| Crystal | Symmetry | Case | Method | Remark | Result |
|---|---|---|---|---|---|
| a-Si₂N₂O terminated by NH₂ (1.7 nm⁻²), OH (3.4 nm⁻²) and NH (3.4 nm⁻²) | - | O atom (bonded to C, and to Si of the surface) of intact adsorbed hexafluoroacetylacetone (enol), coverage 0.85 per nm² | HSE06 ΔSCF on r2SCAN+rVV10 geometries | not checked against measurements; one small patch, and a learned potential made the glass; the surface is metastable, as it has a lower form; at best metastable, as a reacted form is lower | O 1s chemical shift relative to O bonded to C in gas-phase Hhfac -1.67 eV |
| a-HfO₂-coated a-Al₂O₃ | - | O atom (bonded to 2 Al at 1.77 to 1.78 Å and 1 Hf at 2.04 Å; 3.7 Å from the defect's centre; 1.0 Å into the amorphous Al2O3 from the interface) at interstitial H (charge +1; 0.7 Å into the amorphous HfO2 from the interface) in a stack | HSE06 ΔSCF | atoms' shifts narrowly missed their lab check; one small model of the interface; includes a wider rearrangement of the stack | O 1s chemical shift from the average binding energy in the bulk-like region of the amorphous Al₂O₃ in the absence of the defect 0.81 eV |
| amorphous Ta₂O₅ with 4.7 OH groups/nm² | - | O atom (in C2H3O2; bonded to C; accepting an H bond from O) of reacted acetic acid (split into C2H3O2 (on Ta) and H (on O)), coverage 0.79 per nm² | PBEsol ΔSCF on r2SCAN+rVV10 geometries | not checked against measurements; one small patch, and a learned potential made the glass; the surface is metastable, as it has a lower form; other products may be lower | O 1s XPS chemical shift referenced to the O atom bonded to C in the free AcOH molecule -1.94 eV |
| h-BN | P6₃/mmc | pair made of O at the N position and O at the N position, at the measured lattice, charge 0, atom: O with 2 B at 1.36 to 1.40 Å, part of the defect | HSE06 ΔSCF on r2SCAN geometries | such values missed their lab check | ΔE_B(O 1s) relative to O_N (q = +1) -4.27 eV |